Calculated properties

r2SCAN run on 4H-SiC:Al (P63mc, [Al] = 1.0×10²¹ cm⁻³, 2.08% of C sites), uncharged dopants in a regular array, each on a hexagonal site next to 4 silicon atoms, r2SCAN lattice as before doping, 3m symmetry at the dopant, SOC ignored (remark: not checked against measurements; another form is close in energy, and other methods may prefer it) finished: spin-down (minority) shift on doping of the lowest branch of the split conduction band edge = -0.106 eV, minority-spin spectral weight of the lowest CBM sublevel = 28 %, change in energy with doping of the next-to-lowest level split from the bottom of the conduction band, for minority spin = 0.044 eV, minority-spin spectral weight carried by the second-lowest level arising from the splitting of the conduction band minimum (CBM) = 65 %
r2SCAN + Landauer transport run on C at an asymmetric GB (Σ75, 52.2°, (3 -4 0)/(2 -11 10)) in RuAl (CsCl prototype), lowest-energy solute arrangement identified, 3.0 per nm² (remark: this method missed its lab check on pure metals' clean boundaries; the solute changed the boundary's structure) finished: excess specific resistance relative to the clean boundary = 0.59 fΩ m², RA product = 1.93 fΩ m², R̄ (incident from (3 -4 0) grain) = 72.4 %, R̄ (incident from (2 -11 10) grain) = 72.5 %, Landauer conductance per unit area = 0.3752 ×10¹⁵ S/m²
harmonic transition-state theory on optB88-vdW//rev-vdW-DF2 run on CH3CHOH(ads) → CH3COH(ads) + H(ads) on the Rh(111) surface (remark: the same calculation in rev-vdW-DF2 missed its lab check on barriers) finished: log10 of the rate constant of the forward reaction in s⁻¹ at 200 °C = 9.0, log10 of the rate constant of the forward reaction in s⁻¹ at 300 °C = 9.7, log10 of the rate constant of the forward reaction in s⁻¹ at 400 °C = 10.2, log10 of the reverse rate coefficient in s⁻¹ per surface site at 300 °C, for unit coverages of the reacting species = 5.2
r2SCAN+rVV10//rev-vdW-DF2 run on surface-bound Al(CH3) on the (110) facet of molybdenum, surface cell area 1.12 nm² (remark: not checked against measurements; lies above a mixture of thinner and denser layers in rev-vdW-DF2) finished: average formation energy per adsorbed species at 5.3 per square nanometre, referred to solid aluminum and the gases CH4 and H2 = -0.90 eV